Task: estimate the DFT (LDA) result for a sheet of SnS$_{2}$ (+3% biaxial strain in its plane).
Answer: lowest optical phonon at the zone centre (negative if imaginary) 195.7 cm⁻¹